First-principles data

silver tellurite (Ag2TeO3) (space group C2/m, #12) by DFT-PBEsol -> mean first-shell distance at the Ag site 2.514 angstrom
Ag2H2OS (space group Pm, #6) by DFT-PBE -> mean first-shell distance at the Ag site 2.364 angstrom
In3Ag5O4 (space group Pm, #6) by DFT-PBEsol -> mean first-shell distance at the Ag site 2.292 angstrom
silver carbonate (Ag2CO3) (space group C2/m, #12) by DFT-PBE -> mean first-shell distance at the Ag site 2.622 angstrom